First-principles data

Formula  Symmetry  System  Method  Result
CuAl₂  I4/mcm, no. 140  randomly distributed substitutional Mo on Al sites, 6.2 per 100 lattice sites, or 9% of the Al sites  PBEsol  typical distance from Mo to the nearest Mo 3.91 Å; typical distance from Mo to the nearest Cu 2.67 Å; typical distance from Mo to the nearest Al 2.58 Å; typical distance from Cu to the nearest Cu 2.37 Å; typical distance from Cu to the nearest Al 2.49 Å; typical distance from Al to the nearest Al 2.71 Å
Rh  Fm-3m, no. 225  randomly distributed substitutional Mo on Rh sites, 5.8 per 100 lattice sites  PBEsol  typical distance from Mo to the nearest Mo 3.44 Å; typical distance from Mo to the nearest Rh 2.62 Å; typical distance from Rh to the nearest Rh 2.65 Å
WC  P-6m2, no. 187  randomly distributed substitutional Mo on W sites, 11.8 per 100 lattice sites, or 24% of the W sites  PBEsol  typical distance from Mo to the nearest Mo 2.85 Å; typical distance from Mo to the nearest W 2.82 Å; typical distance from Mo to the nearest C 2.19 Å; typical distance from W to the nearest W 2.83 Å; typical distance from W to the nearest C 2.18 Å; typical distance from C to the nearest C 2.82 Å